zinc-blende GaSb (F-43m), Na on Ga's site, charge -2, Na relaxed off the site, like an interstitial beside a vacancy | r²SCAN | d(Na–Sb) for the 3 closest Sb neighboring Na or its starting site: 2.90 angstrom | Na–Sb bond-stretching force constant k (3 closest Sb among the neighbours of Na and of its original site): 2.6 eV/Å² | d(Na–Ga) for the 3 closest Ga neighboring Na or its starting site: 2.90 angstrom | Na–Ga bond-stretching force constant k (3 closest Ga among the neighbours of Na and of its original site): 1.5 eV/Å² | d(Na–Sb) for the 4th–6th nearest Sb atoms among those neighbouring Na or its original site: 3.24 angstrom | Na–Sb bond-stretching force constant (4th to 6th closest Sb atoms among the neighbours of Na and of its original site): 0.8 eV/Å²